Computed values

near-interfacial V_O in an amorphous HfO2/In3GaZn2O8 bilayer, both layers amorphous, 0.0 Å into the amorphous HfO2 from interface 2; hybrid DFT (HSE06) (remark: one site in one model; one charge is only metastable; includes a wider rearrangement of the stack; a lower structure may be missing; this method missed its lab check); trap energy ET − EV for the +2/0 transition, with respect to the a-In3GaZn2O8 valence band: 3.08 eV
V_O with NH added, near the amorphous Al2O3/amorphous In3GaZn2O8 interface, 0.4 Å into the amorphous In3GaZn2O8 from interface 1; hybrid DFT (HSE06) (remark: one site in one model; the glass itself may hold the carrier; includes a wider rearrangement of the stack; this method missed its lab check); trap energy ET − EV for the +4/+3 transition, with respect to the a-In3GaZn2O8 valence band: 0.43 eV; trap energy ET − EV for the +3/0 transition, with respect to the a-In3GaZn2O8 valence band: 1.61 eV